First-principles data

Formula, Space group, System, Functional, Remark, Result
NiHfAs2, Pnma, -, PBEsol, without LO-TO splitting, highest zone-center phonon 259 cm-1
Si2C3, Cm, "neutral Si vacancy (site 4 of 4), 50-atom cell", r2SCAN, -, mean outward shift of the defect site's first shell of neighbours 0.212 Å; largest shift of a host atom 0.281 Å
Al3AsSb2, I-4m2, -, PBEsol, -, formation energy -0.20 eV/atom
La2NiO4, Cmce, "Eu substituting for La, 25% Eu", PBEsol, -, density of states within about 0.4 eV of the Fermi level 0.821 states/eV per atom; spin polarisation near the Fermi level 67.79 %; net spin moment of the cell 8.235 μB; largest spin moment on one atom 6.409 μB
ScGa2Al3N6, P3m1, "neutral N vacancy (site 6 of 6), 36-atom cell, from the pure elements", PBEsol, -, formation energy 4.09 eV
BaMnRhP2, I-4m2, "(100) surface, 7.8 Å film", HSE06, -, magnetic moment 0.63 μB/atom
DyS (dysprosium monosulfide), -, "(110) surface slab, thickness ≈ 8 Å", PBEsol, not the ground state, lattice constant a 3.893 Å; lattice constant b 5.505 Å; mean distance to the nearest neighbour 2.691 Å; height between the outermost atoms 5.941 Å
MnCoPtZn, F-43m, -, PBEsol+DMFT, -, largest lasting moment of a d shell in the paramagnet 3.664 μB; largest instantaneous moment of a d shell 3.799 μB
Ta3AlC2, P63/mmc, "Hf substituting for Ta (3-fold site), 16.7% Hf", WC, -, density of states within about 0.4 eV of the Fermi level 0.298 states/eV per atom
Au7Zn, Fm-3m, -, HSEsol, -, density of states within about 0.4 eV of the Fermi level 0.259 states/eV per atom
elpasolite Rb2NaNiF6 (110), -, 5.9 Å slab, r2SCAN, -, mean distance to the nearest neighbour 2.083 Å; distance between the film's outermost nuclei 5.199 Å; shortest distance between two atoms 1.786 Å
HgZnO2, R-3m, -, SCAN+rVV10, -, calculated smallest direct gap 1.033 eV
A15 Ta3Sn, -, "In substituting for Ta, site fraction 1/24", r2SCAN+SOC, -, density of states within about 0.4 eV of the Fermi level 0.741 states/eV per atom
SrInN (100), P4/nmm, 5.8 Å slab, PBEsol, -, work function 3.51 eV
Cs2CaCl4, I4/mmm, -, r2SCAN, -, formation energy -2.51 eV/atom
TaW (311), Fd-3m, 7.7 Å slab, HSE06, doubtful: it includes the strain energy of another functional's geometry, surface energy 3.64 J/m2
InMnF3 (100), C2/m, 21.6 Å slab, r2SCAN, not the ground state, surface energy 0.24 J/m2
IrCo3Te8, C2/m, -, PBEsol, -, density of states within about 0.4 eV of the Fermi level 0.612 states/eV per atom
BaMnWO6, P312, -, PBEsol, -, formation energy -2.36 eV/atom
Tl2TiO3 (100), Pnma, 6.3 Å slab, N12-SX, "doubtful: the cells may differ in a second way, such as a distortion that only some of them made, so their differences needn't come from the stated change", calculated smallest direct gap 4.136 eV
TiMo4 (0001), R-3m, 9.1 Å slab, optB86b-vdW, doubtful: it includes the strain energy of another functional's geometry, surface energy 3.11 J/m2
MgZr2In5, Pbam, "Pb substituting for In (site 2 of 3), site fraction 1/20", r2SCAN+rVV10, -, substitution energy 0.85 eV
FeCoSi (10-10), P-62m, 20.3 Å slab, PET-OMat-S (machine-learned potential), -, surface energy 2.39 J/m2
CuCrGeS4, C2/m, "neutral Ge-on-S antisite (next to 1 Cr, 1 Cu and 2 Ge), 28-atom cell", PBEsol+SOC, "doubtful: the moment doesn't fit the electron count, so bands are partly filled on this k-mesh", "net spin moment of the cell 1.235 μB; largest spin moment on one atom 2.784 μB; largest orbital moment on one atom, in size 0.021 μB"